Simulation summary

r2SCAN run on MgZrMn2Ge2 [P4mm, No. 99] finished: bulk modulus K = 92 GPa